Calculated properties

Task: estimate the r2SCAN+rVV10 result for the strontium indium bismuth phosphide Sr2In2Bi2P (space group C2/m).
Answer: average QTAIM charge of Sr 1.40 e, average QTAIM charge of In 0.16 e, average QTAIM charge of Bi -0.76 e and average QTAIM charge of P -1.59 e

Q: What does r²SCAN give for LaNi3Zn2 (space group P6/mmm)?
A: The volume-normalised absorption cross-section of a small spherical particle in water over 400–700 nm is 19 μm²/μm³ and the volume-normalised absorption cross-section of a small spherical particle in water over 700–1350 nm is 4.2 μm²/μm³.

Task: estimate the r²SCAN result for K3PO4·7H2O (space group P2_1).
Answer: effective hole mass parallel to b 15 m_e and effective hole mass along the crystallographic c axis 42 m_e

Q: What does r²SCAN give for the cesium protactinium oxide CsPa2O6 (space group Fd-3m)?
A: The magnitude of the O spin magnetic moment with spin-orbit coupling is 0.00 μ_B and the net spin magnetisation including spin-orbit coupling is 0.00 μB per formula unit.

Q: What does r2SCAN shifted to the HSE06 gap give for the francium silver bismuth fluoride Fr2AgBiF6 (space group Fm-3m)?
A: The direct optical absorption onset E_onset at 10 μm⁻¹ is 5.22 eV, the absorption coefficient at 589 nm from direct transitions is 0.00 per μm and the ideal solar conversion efficiency of a 0.5 micron thick PV cell without phonon-assisted absorption is 0.0 %.

Task: estimate the r²SCAN result for RhIrZnAl intermetallic (space group F-43m).
Answer: computed band-gap energy (incl. SOC) 0.00 eV

Task: estimate the r2SCAN+rVV10 result for C8H9NS (space group P2_1/c).
Answer: number of electrons in occupied 3p states per S atom 4.4 and DOS-weighted average of E − E_VBM over occupied S 3p states -1.30 eV

Task: estimate the r2SCAN+U result for Hg2Ni2SF6 (space group Fd-3m).
Answer: average nickel spin moment with its induced spin polarisation included 2 μ_B